Calculated properties

According to r2SCAN on r2SCAN+rVV10 geometries, the adsorbed product of the step O-SiH(NMe2)2* + O3 → O-Si(NMe2)2(OOOH)* (earlier: SiH(NMe2)3 binds at O-H and loses NMe2 as HNMe2) on SiO2(101) (α-cristobalite, single SiOH: 4.9 nm⁻²) (adsorption density 0.61 nm⁻²) (remark: the product may have lower forms) has a vacuum-level shift upon adsorption (vs. the adsorbate-free surface) of -0.39 eV.
At the r2SCAN on r2SCAN+rVV10 geometries level, intact adsorbed (2,4-dimethylpentadienyl)(ethylcyclopentadienyl)ruthenium on OH-terminated amorphous Al2O3 (7.2 OH nm⁻²) (adsorption density 0.90 nm⁻²) (remark: one small patch, and a learned potential made the glass; the surface is metastable, as it has a lower form) shows a vacuum-level shift upon adsorption (vs. the adsorbate-free surface) of -0.48 eV.
According to r2SCAN on r2SCAN+rVV10 geometries, the adsorbed product of the step Hf(NMe2)3* → Hf(NMe2)2* + NMe2* (earlier: Hf(NMe2)4 dissociates at its bond to NMe2) on pristine monoclinic HfO2(-111) (adsorption density 0.76 nm⁻²) (remark: the product may have lower forms) has a vacuum-level shift upon adsorption (vs. the adsorbate-free surface) of -0.54 eV.
At the r2SCAN on r2SCAN+rVV10 geometries level, intact adsorbed CO on clean β-Si3N4(10-10) slab (adsorption density 0.76 nm⁻²) (remark: a bond of the surface opens) shows a vacuum-level shift upon adsorption (vs. the adsorbate-free surface) of 0.35 eV.